DFT results

With optB86b-vdW, we obtain for monoclinic Pt10CuNi (P2/m, No. 10) a net magnetic moment of 0.11 μB per atom.

Calculations on tetragonal Y3CoZn2 (P4/mmm, No. 123) with MS-B86bl yield a volume of 21.9 Å³ per atom.

Calculations on tetragonal Zr2Pt2GaBi (I-42d, No. 122) (+1% biaxial strain in the (110) plane) with HSE06 hybrid DFT yield a calculated smallest direct gap of 1.177 eV, a hole mass (harmonic mean over directions) of 0.407 m_e, an energy relative to the unstrained cell of 3.144 meV/atom and a mean in-plane stress, positive in tension of 2.339 GPa.

Calculations on trigonal Na2PbMnP2O8 (P-3m1, No. 164) with HSE06 hybrid DFT yield a largest spin moment on one atom of 4.611 μB.

Calculations on Cu2B2S3Se (Pc) (-1.5% uniaxial strain along [100]) with DFT-LDA yield a calculated smallest direct gap of 1.594 eV.

With optB86b-vdW, we obtain for monoclinic InGeSb (Cm, No. 8) (remark: doubtful: it includes the strain energy of another functional's geometry) a formation energy of 0.08 eV per atom.

Calculations on Ru3Pd3Al5Ga (Cmm2) with DFT (PBEsol) yield a volume of 13.6 Å³ per atom.

Calculations on rhombohedral Li2InBiBr6 (R-3, No. 148) with HSE06 hybrid DFT yield a calculated smallest direct gap of 2.890 eV.